pristine Mo(110) compared to a-SiO$_2$ with a surface OH density of 4.1 per nm², initial uptake of MoOF4 after the inhibitor aniline (100 Pa; a full layer wherever it stays), at 10 Pa precursor by transition-state theory on r²SCAN+rVV10 (no better than guessing on published processes) (remark: this method missed its lab check on sticking probabilities; first steps on ideal surfaces, not a film's selectivity; one patch of a glass that a learned potential made; the slab has a lower form; this approach missed its lab check on selectivity) -> log10 of the ratio of the uptake rate on Mo(110) to that on SiO$_2$ at 250 °C 0.0